Computed values

Formula, System, Theory, Remark, Result
an uncharged 180° domain wall in a CuInP2S6-type monolayer of CuGaP2Se6, "started between two rows of mobile ions, two walls per 4 cells", r2SCAN+rVV10, "not checked against measurements; the wall may be at a saddle, and functionals differ widely", σDW (negative if stripe domains are more stable) -8.91 meV/Å; domain-wall width from the steepest row-to-row gradient 5.4 Å; ratio of the peak polar displacement between domain walls to that of the monodomain layer 1.02
reduced-density amorphous InGaZnO₄ (ρ = 5.24 g cm⁻³), "O atom (bonded to 1 In and 2 Ga; 3.28 Å from the defect) at an O vacancy with one H 2.3 Å away (charge +1; as H on metal; the missing O was bonded to 1 In, 1 Ga and 1 Zn; the metals nearest to the vacant site are In at 2.1 Å, Zn at 2.4 Å, Ga at 3.3 Å, In at 3.5 Å and Zn at 3.7 Å)", r²SCAN, "not checked against measurements; a learned potential made the glass; includes a lasting rearrangement of the glass; without the cell's charged background, about 0.2 eV higher per unit of positive charge; with the core hole its sign may differ", O 1s BE shift (initial state only) vs. mean O BE of the defect-free film 1.10 eV; defect-induced initial-state shift in the O 1s binding energy of the same atom 0.26 eV
amorphous In-Ga-Zn-O (In:Ga:Zn = 3:2:1), "Ga atom (bonded to 4 O at 1.82 to 1.92 Å), defect-free, quenched sample 7", r2SCAN with semicore states, such values missed their lab check; a learned potential made the glass, ⁷¹Ga quadrupolar coupling constant C_Q 22.1 MHz
Si-O bond-breaking step in wet etching of low-k SiCOH (modeled by the Si(CH₃)₂(OH)-OSiH₃ cluster) by aqueous H₂PO₄⁻, "3 further explicit waters, etchant at 1 mol/L, associative path", ωB97M-V/SMD//B3LYP-D4, this method missed its lab check, "ΔG of the reactant complex vs. separated reactants (25 °C) 12.4 kJ/mol; free-energy difference at 25 °C (first intermediate, an adduct, minus separated reactants) 92.4 kJ/mol; relative Gibbs energy of TS2 (hydrogen transfer, 25 °C, separated reactants as zero) 98.8 kJ/mol; G(INT2, adduct) − G(separated reactants) at 25 °C 68.6 kJ/mol; Gibbs free energy of TS3 (Si-O bond cleavage) relative to the separated reactants at 25 °C 96.5 kJ/mol; ΔG(separated reactants → product complex) at 25 °C 20.6 kJ/mol"